Simulation summary

At the r2SCAN level, the (100) surface of Ni2Si (Pnma) (ending in Ni over Ni and Si) shows an outward displacement of the outermost Ni atoms relative to the slab centre of -0.18 Å.
According to r2SCAN, the (100) surface of KZn(HPO4)(H2PO4)·H2O (P-1) (ending in H over O (out of HO2), HO (out of HO2) and HO) has an outward displacement of the outermost H atoms relative to the slab centre of -0.32 Å.